DFT results

## Ru(0001) (clean surface), surface Ru atom (bonded to 9 Ru, and to S of the adsorbate; level with the adsorbate-free surface's top heavy atom; one of 2 alike) beside intact adsorbed SF4, coverage 0.99 per nm²
RPBE ΔSCF on r2SCAN+rVV10 geometries results
remark: its lab check passed, but had no case like this; at best metastable, as a reacted form is lower
core-level Ru 3d5/2 binding energy (from the Fermi level, calibrated to one measured line): 279.63 eV
core-level Ru 3d5/2 binding-energy shift (relative to the substrate's own line): -0.37 eV